DFT results

[DFT-r2SCAN] additional molybdenum atom in the amorphous GeO2 matrix, averaged over the lowest-energy site in each cell (remark: not checked against measurements; a learned potential made the glass): (2+/3+) charge transition level above the VBM = 1.25 eV, (+/2+) charge transition level above the VBM = 1.71 eV, (0/+) charge transition level above the VBM = 3.07 eV
[rev-vdW-DF2] intralayer Te interstitial in free-standing monolayer 2H-WTe2 (remark: the same atoms are lower as another defect; such values missed their lab check): (0/+) charge transition level above the VBM = 0.44 eV, donor ionization energy (0/+) = 0.65 eV, defect level ε(+1/0) with respect to the vacuum level = -4.45 eV, acceptor ionization energy (−/0) = 1.06 eV, (−/0) charge transition level below the CBM = 0.04 eV, defect level ε(0/-1) with respect to the vacuum level = -3.84 eV
[DFT-HSE06] 4H-SiC, Ag_{i}, total spin moment of 1 μB in the 0 charge state and 0 μB in the -1 charge state, with a metastable structure in the 0 charge state (remark: one charge is never the lowest (negative U)): acceptor ionization energy (−/0) = 2.08 eV, (−/0) charge transition level below the CBM = 1.06 eV
[DFT-HSE06] β-Si3N4 [P63/m], vacancy of N, on the N site with 3 Si neighbours at a mean 1.73 Å, net spin 1 μB at charge +2 and 0 μB at charge +1 (remark: one charge is never the lowest (negative U)): (+/2+) charge transition level above the VBM = 0.06 eV, (+/2+) charge transition level below the CBM = 5.71 eV
[DFT-HSE06] wurtzite GaN [P63mc], Na on Ga's site, net spin 1 μB at charge -1 and 0 μB at charge -2: (2−/−) charge transition level above the VBM = 1.25 eV, (2−/−) charge transition level below the CBM = 1.96 eV
[G0W0 from r2SCAN + r2SCAN relaxation energies] rutile SnO2 [P42/mnm], Mo on Sn's site (remark: less sure for a partly filled d or f shell; the host's gap may be too narrow; not converged with the cell's size; not checked against measurements): (+/2+) charge transition level above the VBM = 1.38 eV
[DD-r2SCAN] monoclinic HfZrO4 [Pc], V_{O}, on the O sublattice with 2 Hf and 1 Zr neighbours, average bond length 2.11 Å, total magnetization 0 μB for q = +2 and 1 μB for q = +1: (+/2+) charge transition level above the VBM = 4.10 eV, (+/2+) charge transition level below the CBM = 2.23 eV
[DD-RSH-CAM + a hydrogenic model with r2SCAN's band mass] cubic In4AsP3 [P-43m], Cu_{i}, ordered phase of the alloy (remark: a lower state may be missing; less sure for a partly filled d or f shell; this method missed its lab check): (0/+) charge transition level above the VBM = 1.18 eV, donor ionization energy (0/+) = 0.00 eV
[DFT-HSE06] monoclinic HfO2, C_{O}, 3-fold Hf-coordinated O site, mean distance 2.08 Å, total magnetic moment 0 μB for q = +6 and 1 μB for q = +5 (remark: it has rearranged away from the named sites; one charge is never the lowest (negative U); an unsure charge correction): (5+/6+) charge transition level above the VBM = 2.77 eV, (5+/6+) charge transition level below the CBM = 2.95 eV
[DFT-r2SCAN] cubic BAs, Co_{B}, M_tot = 2 μ_B at q = 0, M_tot = 3 μ_B at q = -1 (remark: this method missed its lab check): acceptor ionization energy (−/0) = 0.37 eV, (−/0) charge transition level below the CBM = 1.01 eV
[DFT-HSE06] diamond cubic Si [Fd-3m], interstitial Cl, in its lowest form at each charge: (0/+) charge transition level above the VBM = 1.05 eV, rate of change with pressure of ET − EV for the (+1/0) level = -14 meV/GPa, linear pressure coefficient of E_CBM − ε(+1/0) = -3 meV/GPa
[DFT-HSE06] AlAs, C_{As}-H_{i} associate, most favourable atomic arrangement for each defect charge (remark: not checked against measurements): (2−/0) charge transition level above the VBM = 1.65 eV, rate of change with pressure of ET − EV for the (0/-2) level = -37 meV/GPa, linear pressure coefficient of E_CBM − ε(0/-2) = 16 meV/GPa